Computed values

According to r2SCAN meta-GGA, HfZr5N6 [P4/mmm, #123] has a density of states within about 0.4 eV of the Fermi energy of 0.312 states/eV per atom.

According to HSE06+D3(BJ), BiSb3SeTe5 [Pm, #6] has a calculated E_g of 0.15 eV.